rev-vdW-DF2 predicts that the reaction Ru(chd)(CO)3* → Ru(CO)3* + chd* on Ru(0001) precovered with 7.5 H per nm² (1.59 nm² cell, chd: 1,3-cyclohexadiene) (remark: this method missed its lab check on clean surfaces' barriers; DFT didn't follow the whole path) has a forward barrier E_a,fwd, referenced to the adsorbed reactant of 1.71 eV and a transition-state energy relative to the gas-phase reactant of -1.80 eV.
r²SCAN+rVV10 gives a free-standing (111) film of 3 cation layers cut from cubic (Fm-3m) ZrO2 (bare, held to its symmetry) (remark: not checked against measurements) an energy of the parent bulk crystal relative to the bulk monoclinic (P21/c) phase of 138.1 meV per cation.